Compound	Space group	System	Functional	Remark	CBM depth below vacuum [eV]	observed
R-diniobium pentoxide (110)	-	11.0 Å thick layer	PBEsol	-	4.30	Nb2O5 (phase not stated): electron affinity 4.25 eV (from conduction band minimum versus vacuum)
tetragonal silicon ditelluride (110)	#122	15.5 Å thick layer	PBE0@PBE	-	3.98	-
orthorhombic NaSi₂N₃ (110)	#36	9.5 Å thick layer	PBEsol	-	1.40	-
WMoS2Te2	Cm	sheet, 2 layers	r2SCAN+D3(BJ)	-	3.88	-
rock salt lead monoselenide (001)	-	9.3 Å thick layer	HSE06@PBE	-	3.59	PbSe (Fm-3m): electron affinity 4.2 eV
trigonal bismuth(III) iodide	#162	two-dimensional crystal, 2 monolayers	LDA	-	4.36	-
ordered HfSe₀.₅S₀.₅Te	-	two-dimensional crystal	LAK	doubtful	4.59	-
monoclinic BiNa₂SbO₄ (100)	#5	8.8 Å thick layer	PBE+D3	-	3.75	-
rhombohedral ordered AlTe₀.₅Se₀.₅	#160	two-dimensional crystal, 3 monolayers	r2SCAN+rVV10	doubtful	3.78	-
molybdenum(IV) telluride	-	neutral vacant Te site in a sheet, 36 atoms per supercell	PBEsol	-	4.08	-
orthorhombic ditantalum pentoxide (010)	#65	13.1 Å thick layer	optB88-vdW	-	4.91	Ta2O5 (phase not stated): electron affinity 3.3 eV
BiSbSeTe2	R3m	sheet, 2 layers	LDA	doubtful	4.80	-
GaAlPSb	R3m	(11-20) surface, 4.1 Å film	revPBE	-	3.61	-
CaMg2Bi2	P-3m1	(0001) surface, 15.2 Å film	PBEsol+D3(BJ)	-	3.14	-
columbite-type tin(IV) oxide (001)	-	7.9 Å thick layer	LDA	-	6.89	SnO2 (P42/mnm): electron affinity 4.8 eV
Na2LiCo3O6	C2/m	(100) surface, 12.6 Å film	PBE	-	2.53	-
monoclinic Al₂GaAs₂P (010)	#8	8.0 Å thick layer	HSE06@PBE	-	3.86	-
4H-Ge	P63/mmc	(0001) surface, 6.7 Å film, hydrogen-capped	revPBE	-	3.92	-
MgO	-	(110) film, about 10 Å thick, with Ni for the outermost Mg	r2SCAN	-	4.76	-
WS2	-	sheet	PBEsol	-	3.92	-
BiSbTe₃	-	two-dimensional crystal	PBEsol	-	4.35	-
SnGeS2Se2	Pm	sheet, 1 layer	LDA+SOC	doubtful	6.00	-
Al2CO	P-6m2	(11-20) surface, 8.6 Å film	HSE06@PBE	-	2.37	-
Bi₃SbTe₆	-	neutral vacant Te site (site 1 of 6) in a sheet, 20 atoms per supercell	LDA	doubtful	4.68	-
ZrTe5	-	neutral Te vacancy (next to 1 Te and 2 Zr) in a sheet, 36-atom cell	HSE06@PBE	doubtful: the k-points may have missed a band edge, or a crossing of bands	4.41	-
rhombohedral AlBAsSb (112̄0)	#160	3.9 Å thick layer	PBE	-	4.06	-
InGa2Sb3	I-4m2	(100) surface, 6.6 Å film	r2SCAN	-	4.49	-
α-quartz silicon(IV) oxide (0001)	-	12.7 Å thick layer	HSE06+D3(BJ)	-	4.04	SiO2 (amorphous): electron affinity 0.9 eV (300 K, approximate)
Hf3Zr2S9Se	Cm	sheet, 1 layer	r2SCAN+D3(BJ)	-	5.16	-
orthorhombic WCu₂P₂Cl₂	#42	two-dimensional crystal, 1 layer thick	PBE+D3(BJ)	doubtful	3.77	-
rhombohedral ScKO₂ (112̄0)	#166	7.9 Å thick layer	LDA	-	1.40	-
Al3Sb2As	P3m1	(11-20) surface, 6.4 Å film	PBE	-	4.89	-